Simulation summary

Calculations on an O atom (bonded to 1 In and 3 Zn; 3.19 Å from the defect) at interstitial H (charge +1; as a hydroxyl; nearest metals Zn at 2.6 Å, Zn at 2.6 Å, In at 2.6 Å, Zn at 2.8 Å and Zn at 2.8 Å) in amorphous multicomponent oxide with In, Ga and Zn cations in a mole ratio of 5:1:6 with DFT (r2SCAN) (remark: such values missed their lab check; a learned potential made the glass; includes a lasting rearrangement of the glass) yield a nuclear quadrupole coupling constant C_Q of ¹⁷O of 3.54 MHz and an asymmetry parameter η of the electric field gradient tensor of 0.31.
With rev-vdW-DF2, we obtain for PH2 adsorbed on Ni-terminated δ-Ni2Si(100) (axes b < a < c) (remark: this method missed its lab check) a ΔE_form (ref. PH3(g) and H2(g)) of -1.66 eV.
With r2SCAN on r2SCAN+rVV10 geometries, we obtain for an O atom (bonded to H and C) of intact adsorbed EtCOOH on clean (111) surface of iridium (adsorption density 0.98 nm⁻²) a ground-state QTAIM charge of O of -1.23 e, a final-state partial charge on O from Bader analysis, including the charge of the core hole of -0.79 e and a Bader electrons gained by the adsorbate upon core-hole creation (overestimates the charge transfer) of 0.53.
With HSE06-D3(BJ)//r2SCAN+rVV10, we obtain for (cyclopentadienyl)tris(dimethylamido)hafnium adsorbed on a full inhibitor layer of methanesulfonic acid (bound by MeSO3H + OH* → CH3SO3* + H2O; 4.2 per nm²) on amorphous HfO2 with 6.7 OH per nm² (1.19 nm² cell) (remark: not checked against measurements; one patch of a glass that a learned potential made) a molecular ΔE_ads (negative for binding) of -0.87 eV.
With r2SCAN with HSE06 band edges, we obtain for In on Pb's site in Pb2ZrTiO6 (R3m) (on the 3a site with 9 O neighbours at a mean 2.77 Å, in the growth that favours it most, with chemical potentials relative to the elements of -0.89 eV for In and 0 eV for Pb) (remark: not checked against measurements) a defect formation energy of the +1 charge state for E_F at the valence band edge of -0.62 eV, a defect formation energy of the 0 charge state for E_F at the valence band edge of 1.99 eV, a defect formation energy of the -1 charge state for E_F at the valence band edge of 3.97 eV and an E_form (E_F at midgap) of 1.32 eV.
With r2SCAN+rVV10, we obtain for the reaction O-SiHCl2* + NH2 → O-SiCl2* + NH3 (hydrogen abstraction by a radical; following O-H* + SiHCl3 → O-SiHCl2* + HCl; the grafted Si is bonded to one O of the surface) on SiO2(101) (α-cristobalite, 4.9 single silanols/nm²) (cell area 1.63 nm²) a TS bond length of the new N-H bond of 1.58 Å, a saddle-point distance R(Si···H) of the bond broken in the reaction of 1.55 Å and a lower bound for the imaginary frequency ν‡ at the saddle point of 367 cm-1.
With rev-vdW-DF2 with HSE06 band edges, we obtain for a Mg-on-Ti substitution (Mg(Ti)) in rutile (titanium dioxide) (chemical potentials referenced to the elemental phases) (remark: not checked against measurements) an E_form (E_F at midgap) of 2.91 eV and a favoured charge state with the Fermi energy at the middle of the band gap of -2 e.
With rev-vdW-DF2, we obtain for solid Ru(C9H12)(C6H10)(CO) (C9H12 has SMILES C1=CC2CC=CC(C1)C2, C6H10 has SMILES C=C(C)C(=C)C) (molecular crystal in the P-1 structure, primitive cell of 2 formula units) (remark: this method missed its lab check on differences between like compounds; this functional's sublimation energies depend on the pseudopotentials) an E_sub (no ZPE or thermal corrections) of 111.6 kJ mol⁻¹, a ΔH_sub(298 K) estimated as ΔE_static − 2RT of 106.6 kJ mol⁻¹, an E(unrelaxed isolated molecule) − E(crystal per molecule) of 113.6 kJ mol⁻¹ and a ΔE_relax (isolated molecule, crystal geometry → optimized geometry) of -1.9 kJ mol⁻¹.
Calculations on an Al interstitial defect (Al(i)) in 3C-silicon carbide (+3 charge state, 1 × 10²⁰ defects per cm³, excluding phonon scattering by free carriers) with r2SCAN + T-matrix and Boltzmann transport (remark: this method missed its lab check on dopants that give free carriers; the defect's scattering is probably a little low) yield an average phonon-defect relaxation rate 1/τ at 2 THz, force-constant change only of 0.070 ns⁻¹, an average phonon-defect relaxation rate 1/τ at 3 THz, force-constant change only of 0.41 ns⁻¹, an average phonon-defect relaxation rate 1/τ at 4 THz, force-constant change only of 1.5 ns⁻¹, an average phonon-defect relaxation rate 1/τ at 6 THz, force-constant change only of 9.9 ns⁻¹, an average phonon-defect relaxation rate 1/τ at 8 THz, force-constant change only of 69 ns⁻¹ and an average phonon-defect relaxation rate 1/τ at 12 THz, force-constant change only of 190 ns⁻¹.
Calculations on gaseous AlMe(NEtMe)⁻ (singlet, anion of: (ethylmethylamido)(methyl)aluminium) with ωB97X-D3(BJ) yield an Al Hirshfeld charge of -0.18 e, a Hirshfeld charge on the CH₃ ligand of -0.38 e and a Hirshfeld group charge of the methylethylamido (NMeEt) ligand of -0.44 e.
With DFT (r2SCAN), we obtain for a Ga atom (bonded to 4 O; 3.19 Å from the defect) at an O vacancy (charge 0; the missing O was bonded to 1 In, 2 Ga and 1 Zn; nearest metals Ga at 1.6 Å, In at 1.6 Å, Zn at 1.9 Å, Ga at 3.2 Å and Ga at 3.2 Å) in amorphous multicomponent oxide with In, Ga and Zn cations in a mole ratio of 1:2:1 (remark: such values missed their lab check; a learned potential made the glass; includes a lasting rearrangement of the glass) a ⁷¹Ga C_Q of 20.0 MHz and an asymmetry parameter η of the electric field gradient tensor of 0.32.
Calculations on an In atom (neighbours O at 2.11, 2.14, 2.15, 2.16 and 2.18 Å; nearest metal Zn at 3.08 Å; 2.1 Å from the defect) at an O vacancy (charge +1; the missing O was bonded to 2 In and 1 Ga; nearest metals In at 1.8 Å, In at 2.1 Å, Ga at 2.3 Å, In at 3.0 Å and Ga at 3.4 Å) in amorphous multicomponent oxide with In, Ga and Zn cations in a mole ratio of 3:2:1 with LAK on r2SCAN geometries (remark: not checked against measurements; a learned potential made the glass; it may ionize in a larger cell; the isotropic part lacks core polarization; this form is never the stable one in HSE06) yield an a_iso(¹¹⁵In) of 181 MHz, a smallest-magnitude principal value of the ¹¹⁵In hyperfine tensor of 164 MHz, a principal ¹¹⁵In hyperfine coupling constant of intermediate magnitude of 167 MHz and a largest-magnitude eigenvalue of the In-115 hyperfine matrix of 212 MHz.